[GGA-PBEsol] SnHgSeTe [#119]: energy of formation = -0.22 eV/atom
[PET-OMat-S (machine-learned potential)] Na3Sr3Sb2Bi [#189] (remark: without LO-TO splitting): top optical phonon = 186 cm-1
[SOGGA] hcp Ar [#194]: mean electron mass = 0.61 m_e; vs experiment: Ar (solid, Fm-3m): electron mass = 0.5 m_e (from Wannier series of Xe impurity, impurity exciton spectra)
[HSE12s] Nb8Au [I4/mmm], -1% biaxial strain in the (001) plane: calculated band gap = 0.00 eV
[rev-vdW-DF2] Mo2PtSe6 [#12]: volume = 21.6 Å³/atom
[r2SCAN+D3(BJ)] VSeTe [#164]: net moment = 0.34 μB/atom
[r²SCAN] Ga2Al3P5 [#8], -0.75% uniaxial strain along [100]: calculated smallest direct gap = 2.433 eV
[r²SCAN] YSc2Hf3N6 [#12], +2% biaxial strain in the (010) plane: longest distance from N to its first shell of neighbours = 2.412 Å, strain normal to the (010) plane = -0.976 %
[HSE06+D3(BJ)] SnTi2Se6 [#12]: calculated smallest direct gap = 0.848 eV
[SCAN+rVV10] Ta2W3Ni [#5], at 8 GPa: density of states within about 0.2 eV of the Fermi level = 0.823 states/eV per atom
[rVV10] Sn3Pb [#122]: calculated band gap = 0.00 eV
[HSEsol+SOC] Nb6AgPd3 [#38]: volume = 16.5 Å³/atom